DFT results

HISS predicts that a near-interface Si dangling-bond defect backed by one Si and two O in SiO₂ on Si(111) (1.4 Å into the amorphous SiO2 from interface 1) (remark: one site in one model; the same calculation in HSE06 missed its lab check) has a trap energy ET − EV for the +1/0 transition, referenced to the Si valence band of 0.80 eV.